C in fcc Ir (at the Σ7 (321)[1̄11] STGB), 1.21 at/nm² of solute
functional: DFT-PBEsol
remark: the same calculation in r2SCAN missed its lab check
segregation energy from its most stable site in bulk Ir (negative if bound) (most stable site): -1.38 eV